Computed values

crystal & space group & theory & result \\
\hline
BaBiAuSe3 & P21/m & r2SCAN+rVV10 & second-order elastic constant C11 47.8 GPa; second-order elastic constant C12 32.2 GPa; second-order elastic constant C13 29.9 GPa; second-order elastic constant C22 89.2 GPa; second-order elastic constant C23 27.1 GPa; second-order elastic constant C33 79.5 GPa \\
orthorhombic In5ZnZr6 & No. 65 & r2SCAN & second-order elastic constant C44 85.0 GPa; second-order elastic constant C55 85.6 GPa; second-order elastic constant C66 47.7 GPa \\
orthorhombic AlHfZn2Zr & No. 38 & r2SCAN & second-order elastic constant C44 91.6 GPa; second-order elastic constant C55 68.7 GPa; second-order elastic constant C66 95.3 GPa \\
tetragonal Al6AuGaLa2 & No. 99 & r2SCAN & second-order elastic constant C11 136 GPa; second-order elastic constant C12 47.4 GPa; second-order elastic constant C13 61.6 GPa; second-order elastic constant C33 141 GPa; second-order elastic constant C44 58.9 GPa; second-order elastic constant C66 53.2 GPa \\